First-principles data

[LAK on r²SCAN+rVV10 geometries] 2H polytype of MoSe2 (P63/mmc) with iodine replacing 6.25% of the selenium (2.0×10²¹ dopant atoms per cm³), layered bulk, periodic dopants (q = 0), undoped r2SCAN+rVV10 cell, w/o SOC (remark: not checked against measurements; its carriers are neither clearly free nor bound): total magnetization per dopant atom = 0.88 μ_B, spin magnetic moment at the I site = 0.04 μ_B, spin magnetic moment on the atoms coordinating I = 1.00 μ_B
[PBEsol ΔSCF on r²SCAN+rVV10 geometries] adsorbate-free Pd (111) facet, C atom (bonded to H, 2 C and Hf; one of 5 alike) of intact adsorbed HfCp(NMe2)3, adsorption density 0.95 nm⁻² (remark: its lab check passed, but had no case like this; the hole is probably overscreened in this small cell; a charge-transfer final state, so the main line may lie higher): C 1s core-level binding energy (CLBE, Fermi-level reference, aligned to one measured peak) = 285.09 eV
[r²SCAN ΔSCF on r²SCAN+rVV10 geometries] clean monoclinic HfO2(001) surface, O atom (bonded to C, and to 2 Hf of the surface) of intact adsorbed Mo(CO)6, adsorption density 0.95 nm⁻² (remark: not checked against measurements; the surface is metastable, as it has a lower form; a bond of the surface opens): core-level O 1s binding-energy shift relative to O bonded to C in gaseous hexacarbonylmolybdenum = -2.47 eV, initial-state part of the O 1s shift (relative to O bonded to C in gaseous hexacarbonylmolybdenum) = -1.13 eV, final-state (screening) part of the O 1s shift (relative to O bonded to C in gaseous hexacarbonylmolybdenum) = -1.34 eV
[hybrid DFT (HSE06)] rutile GeO2 in P42/mnm, Cr on Ge's site, net spin 1 μB at charge +1 and 2 μB at charge 0 (remark: such values missed their lab check): relaxation energy in charge state +1, from the equilibrium geometry of charge state 0 = 0.75 eV, dimensionless Huang–Rhys coupling constant S for the defect relaxing in charge state +1 from its charge 0 geometry = 9.9, effective phonon energy at charge +1, +1/0 configuration coordinate = 67 meV, relaxation energy in charge state 0, from the equilibrium geometry of charge state +1 = 0.79 eV, dimensionless Huang–Rhys coupling constant S for the defect relaxing in charge state 0 from its charge +1 geometry = 10, effective phonon energy at charge 0, +1/0 configuration coordinate = 69 meV
[DFT (r2SCAN)] amorphous In-Ga-O with In:Ga = 2:1, In atom (bonded to 5 O; 2.75 Å from the defect) at interstitial H (charge -1; as a hydroxyl; nearest metals Ga at 2.6 Å, In at 2.7 Å, In at 2.7 Å, In at 2.8 Å and Ga at 3.0 Å) (remark: not checked against measurements; a learned potential made the glass; it may ionize in a larger cell; metals trap two of the electrons, and in HSE06 such forms are almost never as stable as charge +1; without the cell's charged background, about 0.2 eV higher per unit of positive charge; with the core hole its sign may differ): initial-state In 1s core-level shift (CLS) from the mean In binding energy in the defect-free film = -0.20 eV, initial-state chemical shift of the In 1s XPS binding energy from the same atom's defect-free value = 0.11 eV
[HSE06+D3(BJ) + transition-state theory with a kT/h prefactor] O DB with two Al back bonds near the amorphous Al2O3/monolayer MoS2 interface, 2.1 Å into the amorphous Al2O3 from interface 2, total charge 0, reaction: O-H → bare O + H on a nearby anion (remark: one path at one site in one model; not checked against measurements): decadic logarithm of the forward rate constant in 1/s, corrected for zero-point energy, at 125 °C = -3.6, decadic logarithm of the forward rate constant in 1/s, corrected for zero-point energy, at 400 °C = 3.4, base-10 logarithm of the reverse rate constant (s⁻¹) including zero-point energy at 125 °C = 9.3, base-10 logarithm of the reverse rate constant (s⁻¹) including zero-point energy at 400 °C = 11.0
[r²SCAN+rVV10] fully H-terminated diamond(111) (1 ML, one H per top-layer C), etch step (*C)3CH + H(g) → (*C)2CH2 + *C• (H• breaking the C-C back bond), 0.88 nm² slab model: C-H distance at the transition state (a bond that the reaction forms) = 1.33 Å, scissile C–C bond length in the transition-state geometry = 1.83 angstrom, lower bound for the imaginary wavenumber at the transition state = 1211 cm^-1
[r²SCAN+rVV10] α-cristobalite SiO2(101) with 4.9 single silanols per nm², band of the Si-O stretch of OH bonded to Si (the higher in wavenumber of 2 such; one mode per cell) at the reacting site after the step Mg-O-H* + Hf(NMe2)4 → Mg-O-Hf(NMe2)3* + HNMe2 (earlier: MgCp2 binds at O-H and loses Cp as CpH, then H2O replaces the grafted group's Cp with OH, releasing CpH), 1.6 nm² cell (remark: not checked against measurements; the product may have lower forms): out-of-plane IR intensity per cell = 59 km/mol
[r²SCAN+rVV10] Zr(NEtMe)4 adsorbed on bare Al(111), intact molecule, surface coverage 0.69 nm^-2 (remark: some Bader basins are ill defined): Bader charge on the adsorbate (net, positive for electron loss) = -0.60 e
[r²SCAN-D4/SMD//B3LYP-D4 with no outer waters] the aqueous conversion of [Ca(C6H6O7)(H2O)5] (dodecahedral, singlet, ligand bound by 1 alcohol OH and 2 carboxyl O, protonated at carboxyl O and coordinated alcohol O) to [Ca(C6H6O7)(H2O)6] (capped octahedral, singlet, ligand bound by 1 carboxyl O, protonated at alcohol O and carboxyl O), balanced by liquid water; ligand, in any protonation state: citrate (remark: not checked against measurements): change in standard Gibbs free energy at 25 °C = 12.2 kJ mol⁻¹
[optB88-vdW//rev-vdW-DF2] reaction cyclo[CCCHCHCHCH]* → cyclo[CCCCHCHCH]* + H* on Si-terminated tetragonal WSi2(112) precovered with 14.5 Si per nm², lateral cell area: 1.24 nm² (remark: the same calculation in rev-vdW-DF2 missed its lab check on clean surfaces' barriers; the surface itself rearranges; an adsorbed state may be short-lived; the barrier may be far too high, as the path may not begin at the reactant's lowest pose; the search may have missed a lower arrangement of the layer): reaction barrier measured from the adsorbed reactant = 2.44 eV
[optB86b-vdW on r²SCAN geometries] Ni-Al compound Ni2Al3 in P-3m1, W diffusion via vacancies, substitutional on the Al site, paired with an Al vacancy, chemical potentials limited by the elemental phases or spontaneous vacancy formation, competing compounds neglected (remark: the same calculation in r2SCAN missed its lab check; diffusion in real samples may be far faster): Ea for diffusion, equilibrium cv, Ni-rich = 2.78 eV, Ea for diffusion, equilibrium cv, Al-rich = 3.81 eV